Computed values

Task: estimate the r2SCAN+rVV10 result for KInPu$_{2}$Cl$_{8}$ in P2/m.
Answer: sizes of spin moments (with spin-orbit coupling, Pu) 4.62 μB and net spin moment (with spin-orbit coupling) 9.70 μB per formula unit

Task: estimate the r2SCAN result for RbV$_{2}$O$_{6}$H in C2/c.
Answer: quadrupole coupling size (V) 4.86 MHz, highest NQR line (V) 1.02 MHz, field gradient Vzz (H) 0.78 ×10²¹ V/m², field gradient's asymmetry (H) 0.04, quadrupole coupling size (H) 0.054 MHz and highest NQR line (H) 0.041 MHz